Compound	System	Method	Remark	Result
surface decomposition of WCl2* to WCl* + Cl* on the Si termination of tetragonal-phase WSi2(112)	-	rev-vdW-DF2	-	stretched W-Cl bond length in the TS geometry (bond breaking) 2.98 Å; abs(ν_imag) at the TS, rigid slab 45 cm^-1; net QTAIM charge on the adsorbate in the transition state -0.71 e; ZPVE correction to the forward barrier height -0.01 eV
a-In–Ga–Zn–O with cation ratio In:Ga:Zn = 1:3:2	O atom (bonded to 2 Ga and 1 Zn at 1.85 to 2.03 Å), non-defective cell, melt-quench realization 7	HSE06 on r2SCAN geometries	such values missed their lab check; a learned potential made the glass; the sign means little, as η is near 1	C_Q (e²qQ/h) of ¹⁷O 5.21 MHz
O-terminated TiN(111) with 1 ML O on the sites of the next N layer and H on 1/3 of the O atoms	ethanol adsorbed, supercell area of 0.93 nm²	transition-state theory on r2SCAN+rVV10	not checked against measurements	Arrhenius activation energy of molecular desorption at 250 °C 0.70 eV; log10 of the desorption prefactor of the molecularly adsorbed species in s⁻¹ at 250 °C 16.7; common logarithm of k_des in s⁻¹ for the molecularly adsorbed species leaving intact at 150 °C 8.4; common logarithm of k_des in s⁻¹ for the molecularly adsorbed species leaving intact at 250 °C 10.0; common logarithm of k_des in s⁻¹ for the molecularly adsorbed species leaving intact at 350 °C 11.1; common logarithm of k_des in s⁻¹ for the molecularly adsorbed species leaving intact at 450 °C 11.8
WZ Al0.75Sc0.25N(0001) between B-terminated ZrB2(0001) plates with no voltage across them	8 cation planes thick, ordered alloy with zigzag chains of the rarer cation, AlB2-type ZrB2 strained to fit the film, abrupt single-domain model, at the interface that the polarization points toward	r2SCAN+rVV10	not checked against measurements	d_int (last cation plane of the film to first plane of the electrode) 2.29 Å; first-layer buckling of the electrode 0.10 Å; σ_Bader (electrode half next to the interface) -5.62 e/nm²; mean N Bader charge (outermost N sites of the film) -2.25 e; maximum N–cation rumpling at the film's termination (positive for N outward) -0.53 Å